First-principles data

According to DFT (PBEsol), tetragonal Cu1 Ti6 Zn2 in I4/mmm (partner: MgO(001), face: (0 0 1)) has a work of adhesion to MgO(001) by PBEsol of 1.96 J/m².
According to r2SCAN meta-GGA, orthorhombic Gd1 Ru2 Si1 in Cmcm has a volume of 18.0 Å³/atom.
At the r2SCAN meta-GGA level, cubic Mn1 N4 Ta2 in Fd-3m shows a volume of 12.1 Å³/atom.
At the r2SCAN meta-GGA level, trigonal Cu5 Na2 S5 in P3m1 shows a density of 4.19 g/cm³, an energy above competing phases of 39 meV/atom, a cohesive energy of 3.58 eV/atom and a states at Fermi level of 0.51 per eV per atom.
According to r²SCAN+rVV10, tolovkite (IrSbS) has a magnetic moment of 0.00 μB/atom.
According to DFT (PBE), hexagonal Ir1 Sb3 U5 in P6_3/mcm has a volume of 24.8 Å³/atom.
At the r2SCAN meta-GGA level, CsNiO2 in C2/c (remark: the magnetic order is undecided) shows a largest atomic moment of 0.67 μB, a magnetisation of 0.13 T and a lead of parallel spins over the best other order of 0.0 meV per magnetic atom.
According to r2SCAN meta-GGA, monoclinic Fe2 Li1 O3 in P2_1 has a formation energy of -1.70 eV/atom.
At the r²SCAN+rVV10 level, SrMn2Bi2 in I4/mmm shows a volume of 27.8 Å³/atom.
At the r²SCAN+rVV10 level, CaZn2As2 in P-3m1 shows a density of 5.19 g/cm³, an energy above competing phases of -96 meV/atom and a cohesive energy of 3.14 eV/atom. Experimentally, it has a density of 5.06 g/cm³ (CaAl2Si2 type, X-ray density, X-ray diffraction).
At the r2SCAN meta-GGA level, monoclinic Ba1 Cr2 F7 in Cc shows a formation energy of -3.35 eV/atom.
At the r2SCAN meta-GGA level, monoclinic Al2 As5 Ga3 in C2 shows a volume of 22.8 Å³/atom.